We ran DD-PBE0 on HSE06 geometries on a defect pair of Zr incorporated on the Al sublattice and La incorporated on the Al sublattice in alpha-Al2O3 (charge +2, spin 1/2, about C1 symmetry, nucleus: Al with 6 O at 1.77 to 2.24 Å, 2.24 Å from the atom with the most spin) and found that its quadrupole coupling constant C_Q(²⁷Al) is -8.24 MHz and its Voronoi atomic spin population ρ is -0.007 electrons.
When Mg on Al's site next to a vacancy of N in wurtzite AlN (P63mc) (charge +1, spin 1/2, about Cs symmetry, nucleus: Al with 3 N at 1.83 to 1.85 Å, with the most spin, mean of 2 alike) is calculated with PBEsol on HSE06 geometries, the quadrupole coupling constant C_Q(²⁷Al) is 21.9 MHz and the Voronoi atomic spin population ρ is 0.208 electrons.